First-principles data

monoclinic Ba₃Ni₂NbO₉ [Cm, #8] by r2SCAN+U (remark: the magnetic order is undecided) → total magnetic moment per atom 0.07 μB per atom
CsTaI6 [C2/c] by r2SCAN+rVV10 → total magnetic moment per atom 0.00 μB per atom
hexagonal Cs₂Pt [P6₃/mmc, #194] by r²SCAN → total magnetic moment per atom 0.00 μB per atom
orthorhombic CsTaSe₃ [Cmc2₁, #36] by r2SCAN+rVV10 → total magnetic moment per atom 0.00 μB per atom
hexagonal KTaN₂ [P6₃/mmc, #194] by r2SCAN+rVV10 → total magnetic moment per atom 0.00 μB per atom
monoclinic NiTa₃S₆ [Cm, #8] by r2SCANh → total magnetic moment per atom 0.18 μB per atom
TiSi4C5 [P3m1] by GGA-PBE → total magnetic moment per atom 0.00 μB per atom
monoclinic GeSiTe₃ [C2/m, #12] by vdW-DF3-opt2 → total magnetic moment per atom 0.00 μB per atom
cubic MnV₂O₄ [Fd-3m, #227] by r²SCAN (remark: the magnetic order is undecided) → total magnetic moment per atom 0.43 μB per atom; vs measured: saturation moment per atom 0.3 μB (spinel, 4.2 K)
monoclinic TiO(OH)₂ [Cm, #8] by r2SCAN+rVV10 → total magnetic moment per atom 0.00 μB per atom
Ta2MoB4 [Imm2] by r²SCAN → total magnetic moment per atom 0.00 μB per atom
monoclinic YScCo₂Ge₄ [P2₁/m, #11] by r²SCAN → total magnetic moment per atom 0.00 μB per atom
orthorhombic CuFeSiO₄ [Imma, #74] by r2SCAN+U (remark: the magnetic order is undecided) → total magnetic moment per atom 0.00 μB per atom
Y2Ni8Zn9 [R-3m] by r²SCAN → total magnetic moment per atom 0.00 μB per atom
monoclinic CoCrAs₂S₂ [P2₁, #4] by r²SCAN → total magnetic moment per atom 0.50 μB per atom
tetragonal ordered Sr₀.₈Ca₀.₂O [I4/m, #87] by HSEsol → total magnetic moment per atom 0.00 μB per atom